Q: What does PBE+D3(BJ) give for Mg6S4TeSe [P3, #143]?
A: The theoretical E_g is 2.6 eV.

Task: estimate the PBEsol result for CoAgAl2(110) surface [P4/mmm, #123] (8.0 Å thin film).
Answer: theoretical E_g 0.0 eV